sulfur-vacancy–fluorine complex near the interface of amorphous-Al$_{2}$O$_{3}$-capped monolayer MoS$_{2}$, 1.5 Å into the monolayer MoS2 from interface 1 | TASK (remark: one site in one model; shallow levels aren't counted) | stable charge state with the Fermi level at the VBM of monolayer MoS$_{2}$: 1 e | net charge of the most stable defect state when the Fermi level is aligned with the CBM of the MoS$_{2}$ monolayer: 0.00 e